First-principles data

| formula | space group | functional | result |
|---|---|---|---|
| Mg3Rh3In2 | Pmmm | r2SCAN | electron occupation of the 4d subshell per rhodium atom 8.7; EF-referenced center of mass of the occupied Rh 4d partial DOS -2.25 eV; electron occupation of the 5s subshell per indium atom 1.2; EF-referenced center of mass of the occupied In 5s partial DOS -6.57 eV; electron occupation of the 5p subshell per indium atom 2.6; EF-referenced center of mass of the occupied In 5p partial DOS -3.35 eV |
| LiCaI3 | P21/m | r2SCAN+rVV10 | V/N 37.0 A^3/atom |